- wurtzite Al0.67Sc0.33N(0001) thin-film capacitor with its top and bottom Pt(111) electrodes shorted together, 8 cation planes thick, ordered alloy with zigzag chains of the rarer cation, fcc Pt strained to fit the film, abrupt single-domain model, polarized from bottom to top, with one N vacancy in the layer of cation plane 4 from the bottom, one per 55 Å², neutral cell, planes counted from the interface that the polarization points away from: r2SCAN+rVV10 (remark: not checked against measurements) mean cation Bader charge in cation plane 7 2.23 e, mean cation Bader charge in cation plane 8 2.18 e
- a-In–Ga–Zn–O with cation ratio In:Ga:Zn = 2:1:2, Zn atom (bonded to 3 O; to 4 O without the defect; 2.01 Å from the defect) at an O vacancy (charge 0; the missing O was bonded to 2 In and 1 Zn; nearest metals In at 1.7 Å, In at 1.9 Å, Zn at 2.0 Å, Zn at 2.9 Å and Ga at 3.6 Å): r2SCAN (remark: such values missed their lab check; a learned potential made the glass) quadrupole coupling C_Q of ⁶⁷Zn 25.5 MHz, field-gradient asymmetry η 0.17